{"compound": "InGa4P3Sb2", "space_group": "R3m", "method": "HSE06", "computed lowest direct band-gap energy E_dir [eV]": 0.174}
{"compound": "Y2LuAlO6", "space_group": "R-3", "method": "PBEsol", "elastic stiffness constant C33 [GPa]": 219.3, "elastic stiffness constant C44 [GPa]": 54.16, "isotropic Poisson ratio (VRH)": 0.279, "polycrystalline longitudinal sound velocity [km s⁻¹]": 6.084, "transverse sound velocity vt of the polycrystalline aggregate [km s⁻¹]": 3.369, "Debye temperature from elastic constants [K]": 488.0}
{"compound": "Ca2Ti2SnO8", "space_group": "C2/m", "method": "PBEsol", "formation energy [eV atom⁻¹]": -2.87}
{"compound": "RbAuTeSe2", "space_group": "C2/c", "method": "r²SCAN", "electron band mass [m0]": 0.43}